Calculated properties

We ran r2SCAN+U on monoclinic Ge2MgNiO6 (No. 15) and found that its calculated min. direct gap is 3.22 eV.